Calculated properties

clean stepped Si(001)-2×1 with rebonded SB steps, reaction AsH2C(CH3)3(g) → AsHC(CH3)3* + H* (dissociative adsorption) at the two atoms of the upper terrace's last dimer (bare Si and bare Si), periodic surface cell, 4.73 nm²
functional: HSE06-D3(BJ)//r²SCAN+rVV10
remark: r2SCAN+rVV10 missed its lab check on barriers; a bare dimer is flat rather than buckled in some state; the steps were kept buckled, though a level form with spins is lower in some methods
ETS − E(separated reactants): -0.99 eV

β-Si3N4(0001) with surface group densities of 6.0 nm⁻² for NH2 and 6.0 nm⁻² for NH, etch step (*N)2(*NH)Si(CF3) + HCl(g) → (*N)2(*NH)SiCl + CHF3(g) (HCl replacing CF3), supercell cross-section 1.50 nm²
functional: r²SCAN+rVV10
remark: not checked against measurements
binding energy of the reactant to the surface (negative if bound): -0.23 eV
energy of reaction for infinitely separated reactants and products: -1.16 eV
reaction energy before product desorption (relative to isolated reactants): -1.58 eV
desorption energy of the gas-phase product: 0.41 eV

amorphous In-Zn mixed oxide with a molar In-to-Zn ratio of 1:5, O atom (bonded to 1 In and 2 Zn; to 1 In and 3 Zn without the defect; 1.52 Å from the defect) at interstitial H (charge -1; as a hydroxyl; nearest metals Zn at 2.4 Å, Zn at 2.5 Å, Zn at 2.5 Å, Zn at 2.6 Å and Zn at 2.7 Å)
functional: r2SCAN
remark: such values missed their lab check; a learned potential made the glass; metals trap two of the electrons, and in HSE06 such forms are almost never as stable as charge +1; includes a lasting rearrangement of the glass; the sign means little, as η is near 1
¹⁷O NMR quadrupolar coupling parameter C_Q: -3.31 MHz
electric field gradient asymmetry parameter: 0.99

surface reaction SiHN(C(CH3)(NCH3))(CH3)(ads) → Me-amd(ads) + SiH(ads) on Ru(10-11), Me-amd: N,N'-dimethylacetamidinate
functional: optB88-vdW//rev-vdW-DF2
remark: not checked against measurements
reaction energy E_rxn, non-interacting separate adsorbates: -0.55 eV

amorphous oxide with a metal composition of In:Ga:Zn = 4:2:3, O atom (bonded to 2 In and 1 Zn; 2.77 Å from the defect) at an O vacancy holding one H (charge -1; as H on metal; the missing O was bonded to 2 In and 2 Zn; nearest metals Zn at 1.8 Å, Zn at 1.9 Å, In at 2.1 Å, In at 2.5 Å and Zn at 3.6 Å)
functional: r2SCAN
remark: such values missed their lab check; a learned potential made the glass; it may ionize in a larger cell; metals trap two of the electrons, and in HSE06 such forms are almost never as stable as charge +1; the sign means little, as η is near 1
¹⁷O NMR quadrupolar coupling parameter C_Q: -5.66 MHz
electric field gradient asymmetry parameter: 0.98

SiO2(101) (α-cristobalite, single SiOH: 4.9 nm⁻²), N atom (in C9H27N3Sn; bonded to H, 2 C and Sn; donating an H bond to O) of reacted Sn(iPr)(NMe2)3 (turned into C9H27N3Sn (with H2 from the slab, on O)), surface concentration Γ = 0.61 nm⁻²
functional: PBEsol ΔSCF on r²SCAN+rVV10 geometries
remark: its lab check passed, but had no case like this; other products may be lower
N 1s core ionization energy (relative to the vacuum level of the surface with no adsorbate, calibrated using one experimental peak): 405.78 eV

RP Sr3Ti2O7, (001) epitaxial film at a biaxial misfit strain of 0%, I4/mmm phase
functional: r²SCAN+rVV10
remark: not checked against measurements
relative contribution of O orbitals to the VB edge: 0.98
fraction of Ti character at the bottom of the conduction band: 0.94

monoclinic (P21/c) HfO2 with Ca on 3.12% of the cation sites and compensating vacancies on 1.56% of the O sites, clamped to the polar phase's (001) plane at +1% biaxial strain, in its own lowest orientation, one quasi-random Hf31CaO63 cell
functional: r²SCAN+rVV10
average Bader charge per Ca atom: 1.57 e
average Bader charge per Hf atom: 2.72 e
average Bader charge per O atom: -1.36 e